First-principles data

Q: What does r2SCAN give for a free-standing 0.94 nm thick (110) film of Ta in Im-3m (4 atomic layers, 300 K, current along [1-1-1]) (remark: not checked against measurements)?
A: The Sharvin conductance per unit width is 15.2 G₀/nm, the ballistic conductance per unit area is 1.26 ×10¹⁵ S/m², the ballistic conductance per unit area normalised by its bulk value is 0.740 and the ratio of electrical conductivity to that of the bulk for a common constant relaxation time is 0.612.

Q: What does PBEsol give for a freestanding 0.68-nm-thick (111)-oriented thin film of cubic Pt (platinum) in Fm-3m (3 ML thick) (remark: this method missed its lab check on elements' work functions)?
A: The WF is 5.93 eV.

Q: What does r2SCAN+rVV10 give for a reorganized amorphous Si3N4 surface with NH2 and NH terminations after HCl adsorption to a coverage of 3.4 nm⁻² (in-plane supercell area: 1.16 nm2) (remark: a rebuilt layer, which a real surface needn't reach; one patch of a glass that a learned potential made)?
A: The shift of the vacuum level from the unmodified surface, relative to the potential deep in the slab is 0.69 eV.

Q: What does HSE06 give for Pt replacing Si in 3C-carborundum?
A: The 0–0 transition energy for hole capture starting from charge state 0 is 1.22 eV, the lattice relaxation energy for hole capture by the 0 charge state is 0.29 eV, the mean phonon energy ħω for hole capture at q = 0 is 81 meV, the Huang–Rhys factor (lower bound) for hole capture in the 0 charge state is 3.6, the classical activation barrier to radiationless hole capture at a centre of charge 0 is 0.73 eV and the emission maximum assuming radiative hole capture by a center of charge 0 is 0.93 eV.

Q: What does DD-PBE0 give for self-trapped holes (a peroxide at charge +2) in amorphous In-Ga oxide (In:Ga = 1:1) (on atoms within a few Å of an O site at the top of the valence band, originally bonded to Ga at 1.85 Å, In at 2.06 Å, In at 2.16 Å) (remark: a learned potential made the glass; not checked against measurements, and a related check on crystals missed; a single hole may be bound too weakly; one site in one model)?
A: The (2+/+) thermodynamic transition level below the conduction band edge is 1.73 eV, the donor ionization energy (+/0) is 2.42 eV, the (2+/+) thermodynamic transition level above the valence band edge is 1.98 eV and the (+/0) thermodynamic transition level above the valence band edge is 1.29 eV.

Task: estimate the scalar-relativistic CCSD(T) result for a pair of neutral Si and Ca atoms in vacuum (b = 0 trajectory on the lowest electronic state found, as a function of relative translational energy) (remark: not checked against measurements).
Answer: r_min(E = 1000 eV) 0.4328 Å and r_min(E = 3000 eV) 0.2731 Å

Q: What does r2SCAN give for Sr-substituted wurtzite Zn0.67Mg0.33O (8.33% cation-site substitution) (zero pressure, one Zn28Mg16Sr4O48 SQS) (remark: not checked against measurements)?
A: The square of the thickness-mode electromechanical coupling factor k_t is 14.6 %.

Task: estimate the HSE06 result for C at an interstitial site in monoclinic hafnium(IV) oxide in P21/c (most stable configuration of each charge state) (remark: not checked against measurements).
Answer: ε(+4/+2) − E_VBM at ΔV/V = -1.5% (hydrostatic) 2.332 eV, ε(+4/+2) − E_VBM at ΔV/V = +1.5% (hydrostatic) 2.292 eV, defect level E(+4/+2) − E_v, (001) biaxial strain of -2% 2.387 eV, defect level E(+4/+2) − E_v, (001) biaxial strain of +2% 2.313 eV, thermodynamic transition level ε(+4/+2) relative to the valence band maximum, uniaxial stress along [100] giving -1% strain 2.373 eV and thermodynamic transition level ε(+4/+2) relative to the valence band maximum, uniaxial stress along [100] giving +1% strain 2.231 eV

Q: What does r2SCAN with semicore states give for a Zn atom (bonded to 3 O at 1.86 to 1.90 Å) in low-density a-InGaZnO4 (ρ = 4.75 g/cm³) (defect-free, melt-quenched sample 2) (remark: such values missed their lab check; a learned potential made the glass)?
A: The nuclear quadrupole coupling constant C_Q of ⁶⁷Zn is 54.4 MHz.

Q: What does HSE06 on r2SCAN+rVV10 geometries give for α-PbO2-structured TiO2 with 1 Ti replaced by Be and 2 O replaced by F in a cell of 16 formula units (most stable configuration found, fully relaxed cell) (remark: the same calculation in r2SCAN+rVV10 missed its lab check; the rutile cell is partly reconstructed; the rutile cell can't hold a distortion that may lower it; the α-PbO2-type cell is partly reconstructed; these methods wrongly put other TiO2 phases below rutile; the α-PbO2-type cell's phonons weren't tested)?
A: The energy relative to rutile is 8.7 meV per formula unit.

Q: What does rev-vdW-DF2 give for Me2S2 adsorbed on bare Cu(111) (coverage 1.14 per nm², reacted: split into 2 × CH3S (on Cu), 1 S-S bond opened) (remark: the same calculation in r2SCAN+rVV10 missed its lab check; other products may be lower)?
A: The reactive adsorption energy from the gas (negative if exothermic) is -2.24 eV.

Q: What does scalar-relativistic r2SCAN give for a pair of neutral P and I atoms in vacuum (μ < 0 if I is δ−, lowest-energy electronic solution found)?
A: The dipole moment at a separation of 1.2 Å is 1.57 D, the dipole moment at a separation of 1.3 Å is 1.50 D, the dipole moment at a separation of 1.4 Å is 1.57 D, the dipole moment at a separation of 1.5 Å is 1.68 D, the dipole moment at a separation of 1.6 Å is 1.76 D and the dipole moment at a separation of 1.8 Å is 1.70 D.

Q: What does rev-vdW-DF2 give for an ordered monolayer of the thiol C8H18S (R-SH → RS* + ½ H2, R = octyl) on clean gold (111) surface (grafting density 3.92 molecules/nm², 2 per simulation cell) (remark: this kind of calculation missed its lab check; without the metal adatoms that real thiolates bind; such changes were mostly too negative; without the herringbone reconstruction)?
A: The Φ_coated − Φ_uncoated is -1.38 eV.

Task: estimate the r2SCAN-D4//ωB97X-D3(BJ) result for the reaction FeBr2(CO)4(g) → FeBr(CO)4(g) + Br(g) (remark: not checked against measurements; the double hybrid and the other functionals disagree).
Answer: energy required to break the bond at T = 0 K 1.94 eV

Q: What does ωB97X-D3(BJ) give for gaseous MoF4Cl2⁻ (doublet, anion of: dichlorotetrafluoromolybdenum)?
A: The Hirshfeld charge of the molybdenum atom is 0.79 e, the least positive Hirshfeld partial charge among the fluorine atoms is -0.31 e, the max. Hirshfeld charge on one F atom is -0.25 e, the net charge on each Cl atom from Hirshfeld population analysis is -0.34 e, the Hirshfeld N_α − N_β for the Mo atom is 0.79 and the lowest Hirshfeld spin population among the fluorine atoms is -0.01.

Task: estimate the optB88-vdW//rev-vdW-DF2 result for MoCl5(ads) → MoCl4(ads) + Cl(ads) on Mo(110) at a Cl precoverage of 8.0 nm⁻² (periodic surface cell of 1.12 square nanometres) (remark: the same calculation in rev-vdW-DF2 missed its lab check on clean surfaces' barriers; the barrier may be too high, as the path starts above the reactants' lowest state; the layer rearranges into a higher form than its reference, and a lower one may exist; the barrier may be too low, as DFT didn't follow the whole path; any barrier to entering the layer is left out).
Answer: apparent activation energy relative to the gas-phase reactant -0.59 eV

Task: estimate the r2SCAN ΔSCF on r2SCAN+rVV10 geometries result for a C atom (in a molecule with no bond to the surface; bonded to 2 H, N and C; one of 3 alike) of intact adsorbed NEt3 on SiO2 (amorphous, 4.1 surface OH per nm²) (adsorbed at an areal density of 0.69/nm²) (remark: its lab check passed, but had no case like this; one small patch, and a learned potential made the glass; the surface is metastable, as it has a lower form; at best metastable, as a reacted form is lower).
Answer: carbon 1s ionisation energy referred to the adsorbate-free surface's vacuum level after calibration against a single measured line 291.28 eV

Task: estimate the HISS result for Cl on O's site in amorphous In-Ga-Zn oxide (In:Ga:Zn = 2:3:1) (mean over sites, Fermi level at the conduction band minimum, against ½Cl2 and ½O2) (remark: a learned potential made the glass; not checked against measurements).
Answer: ΔE_f (charge +1) 2.59 eV

Q: What does TASK give for an O vacancy with added N near the interface of amorphous Al2O3 on amorphous InGaZnO4 (1.5 Å into the amorphous InGaZnO4 from interface 1) (remark: one site in one model; a metastable level in HSE06; the same calculation in HSE06 missed its lab check)?
A: The ε(+1/0) − E_VBM, a-InGaZnO4 is 1.00 eV.

Task: estimate the r2SCAN result for an O vacancy with added 2 H near the interface of amorphous Al2O3 on bixbyite In2O3(001) (4.7 Å into the bixbyite In2O3 from interface 1) (remark: one site in one model; shallow levels aren't counted; the passivant doesn't stay bonded at the defect).
Answer: most stable charge state for E_F at the bixbyite In2O3 VBM 4 e and ground-state defect charge q for ε_F at the conduction-band minimum of In2O3 (bixbyite) 2 e

Task: estimate the ωB97X-D3(BJ) result for the product complex (PC) of CH3CH2OH(g) + Si(O)(OSiH3)3(g) → CH2CH2OH(g) + Si(OH)(OSiH3)3(g) (doublet; second reactant: a molecular model of a non-bridging oxygen, which is an Si-O radical; surface modeled: silica).
Answer: entropy relative to the separated reactants at 298 K and 1 bar -177.2 J/(mol K), Hirshfeld group charge Q of the atoms originating from the first reactant 0.29 e and spin density summed over the first reactant's atoms 0.97

Q: What does ωB97X-D3(BJ) give for gaseous [(AlMe2Cl)2]⁺ (doublet, cation of: chlorodimethylaluminium dimer)?
A: The zero point energy (ZPE) is 3.977 eV.

Task: estimate the r2SCAN result for Al-substituting Rh at the [001] symmetric tilt Σ5 (310) grain boundary in CsCl-type RhAl (antisite on the Al sublattice, 1.3 Å from the boundary plane, areal density 1/0.84 nm⁻²) (remark: not checked against measurements).
Answer: segregation energy relative to a substitutional site in bulk RhAl (negative = favorable segregation) -1.03 eV

Q: What does r2SCAN-D4//ωB97X-D3(BJ) give for the reactant-complex minimum on the gas-phase potential energy surface for the oxidative addition CuCl + N2H4 → Cu(NH2)2Cl (total electron spin 0) (remark: not checked against measurements)?
A: The H_rel (298 K, separated reactants as zero) is -182.1 kJ/mol.

Task: estimate the RPBE//rev-vdW-DF2 result for WO2Cl2* on W(110) (remark: the same calculation in rev-vdW-DF2 missed its lab check on binding energies; a pose with a barely broken bond is lower; some starts fell apart, so it may be short-lived).
Answer: ΔG_ads (harmonic approximation, 200 °C, 10 Pa) -0.90 eV, ΔG_ads (harmonic approximation, 300 °C, 10 Pa) -0.62 eV and ΔG_ads (harmonic approximation, 400 °C, 10 Pa) -0.34 eV

Q: What does ωB97M-V//ωB97X-D3(BJ) give for gaseous Ni(NH2) (name: amidonickel) (remark: not checked against measurements; a ground state's spin is unsure)?
A: The AEA is 0.69 eV and the E(neutral) − E(anion) at the anion's equilibrium geometry is 0.75 eV.

Q: What does r2SCAN-D4//PBE0-D3(BJ) give for the gas-phase reaction Zn(dmap)2 + H2O → Zn(OH)(dmap) + Hdmap (dmap: 1-dimethylamino-2-propoxo) (remark: not checked against measurements)?
A: The enthalpy of reaction at 298 K is 48.5 kJ/mol.

Q: What does r2SCAN give for a Zn atom (neighbours O at 1.94, 2.01 and 2.03 Å; H at 1.67 Å; nearest metal In at 2.95 Å; 1.67 Å from the defect) at interstitial H (charge -1; as H on metal; nearest metals Zn at 1.7 Å, In at 2.0 Å, Ga at 2.7 Å, In at 3.2 Å and In at 3.3 Å) in a-In–Ga–Zn–O with cation ratio In:Ga:Zn = 2:1:1 (remark: not checked against measurements; a learned potential made the glass; usually not the lowest form at this charge; without the cell's charged background, about 0.2 eV higher per unit of positive charge; with the core hole its sign may differ)?
A: The Zn 1s binding energy shift in the initial-state approximation, relative to the Zn mean in the pristine film is 0.20 eV and the initial-state Zn 1s core-level binding energy shift relative to the same atom in the defect-free structure is -0.01 eV.

Task: estimate the r2SCAN+rVV10 result for orthorhombic Pca2_1 ZrO2:Y (6.25% of cation sites) with compensating vacancies on 1.56% and additional uncompensated vacancies on 1.56% of the O sites (0 GPa, one Zr30Y2O62 quasirandom supercell, spatially uniform +P to −P switching, tetragonal pathway) (remark: not checked against measurements).
Answer: ΔE_sw (switching barrier) 37.8 meV per formula unit, relative energy of the reversed state (initial state = 0, dopants not redistributed) 22.1 meV per formula unit and P_s along c (ΔP/2) 48.1 μC/cm2

Task: estimate the r2SCAN result for O replacing N in wurtzite indium mononitride (charge state +1).
Answer: O–In distance to the 4 nearest In neighbors 2.24 Å and k_stretch(O–In) for the 4 nearest In atoms 2.9 eV/Å²

Q: What does r2SCAN give for P63mc GaN containing 2.7×10²¹ cm⁻³ of Zn_Ga substitutional defects (6.25% of Ga sites) (without spin-orbit coupling, periodic arrangement of neutral dopant atoms, undoped bulk r2SCAN cell dimensions) (remark: not checked against measurements)?
A: The total spin moment per impurity is 0.38 μ_B, the magnetic moment of the zinc atom is 0.03 μ_B and the magnetic moment on the atoms neighboring Zn is 0.22 μ_B.

Task: estimate the TASK result for hexagonal Ca1 Pt5 in P6/mmm (remark: not checked against measurements).
Answer: total Fermi surface area, summed over both spins 25.7 Å⁻², v_F (Fermi-surface average) 6.54 ×10⁵ m/s and N(E_F) 0.480 states/(eV atom)